Calculated properties

Q: What does HSE06 give for RbSm$_2$CuSe$_4$ in Cmcm?
A: The density is 5.75 g/cc and the decomposition energy (negative if stable) is -23 meV/atom.

Q: What does r2SCAN+rVV10 give for Li$_3$MgGe in R3m?
A: The density is 2.32 g/cc, the decomposition energy (negative if stable) is 61 meV/atom, the energy of cohesion is 2.43 eV/atom and the density of states at the Fermi energy is 0.19 per eV per atom.

Task: estimate the r2SCAN+U result for BaCu2O4 in Cmmm.
Answer: density 4.98 g/cc and decomposition energy (negative if stable) -24 meV/atom

Task: estimate the r2SCAN+U result for BaAu$_2$O$_4$ in I4$_1$/a.
Answer: density 9.19 g/cc and decomposition energy (negative if stable) -227 meV/atom

Task: estimate the PBEsol result for yttrium nickel borocarbide in I4/mmm.
Answer: density 6.29 g/cc, decomposition energy (negative if stable) -33 meV/atom and density of states at the Fermi energy 0.54 per eV per atom

Task: estimate the r2SCAN result for ZnBe3Te4 in P-43m.
Answer: density 5.19 g/cc, decomposition energy (negative if stable) 16 meV/atom and energy of cohesion 3.22 eV/atom

Task: estimate the r2SCAN+U result for BaMn$_2$O(PO$_4$)$_2$ in C2.
Answer: density 4.03 g/cc and decomposition energy (negative if stable) 31 meV/atom

Q: What does r2SCAN+rVV10 give for Cu$_2$GaAlS$_4$ in I$\bar{4}$?
A: The density is 4.00 g/cc, the decomposition energy (negative if stable) is 1 meV/atom and the energy of cohesion is 4.26 eV/atom.

Task: estimate the r2SCAN result for Cu$_2$MgIn$_2$S$_5$ in C222$_1$.
Answer: density 4.18 g/cc, decomposition energy (negative if stable) 12 meV/atom and energy of cohesion 3.74 eV/atom

Task: estimate the r2SCAN result for LiGeSbTe$_3$ in Cm (nonmagnetic calculation).
Answer: density 5.64 g/cc and energy of cohesion 2.81 eV/atom

Q: What does r2SCAN give for Sc$_7$Cl$_{12}$ in R$\bar{3}$?
A: The density is 2.81 g/cc, the decomposition energy (negative if stable) is 22 meV/atom and the energy of cohesion is 4.38 eV/atom.

Task: estimate the r2SCAN result for Ti$_2$Co$_3$Sn$_2$ in R3m.
Answer: density 7.98 g/cc, decomposition energy (negative if stable) 23 meV/atom, energy of cohesion 4.64 eV/atom and density of states at the Fermi energy 0.67 per eV per atom

Q: What does r2SCAN give for La3HgO2 in C2/m?
A: The density is 6.51 g/cc, the decomposition energy (negative if stable) is 42 meV/atom, the energy of cohesion is 5.20 eV/atom and the density of states at the Fermi energy is 0.56 per eV per atom.

Q: What does r2SCAN give for YIr$_2$O$_6$ in P$\bar{3}$1m?
A: The density is 8.43 g/cc, the decomposition energy (negative if stable) is 70 meV/atom and the energy of cohesion is 5.59 eV/atom.

Task: estimate the r2SCAN result for MgZn$_2$BeO$_4$ in I$\bar{4}$2m.
Answer: density 4.57 g/cc, decomposition energy (negative if stable) 76 meV/atom and energy of cohesion 4.69 eV/atom

Q: What does r2SCAN+rVV10 give for Bi$_2$In$_2$Se$_5$ in P$\bar{3}$m1?
A: The density is 7.09 g/cc, the energy of cohesion is 3.14 eV/atom and the density of states at the Fermi energy is 0.16 per eV per atom.